| crystal | symmetry | case | functional | calculated smallest direct gap [eV] |
|---|---|---|---|---|
| In4GaAlN6 | Cm | -2.4% uniaxial strain along [100] | r²SCAN+D3(BJ) | 0.940 |